First-principles data

Crystal, Symmetry, Case, Method, Remark, Charge-state transition level (+/2+) referenced to the VBM [eV], Charge-state transition level (+/2+) under the CBM [eV]
monoclinic HfO2, P21/c, "Zr on Hf's site next to a vacancy of O, on the O site with 3 Hf neighbours at a mean 2.08 Å, net spin 0 μB at charge +2 and 1 μB at charge +1", r²SCAN, this method missed its lab check, 2.78, 1.81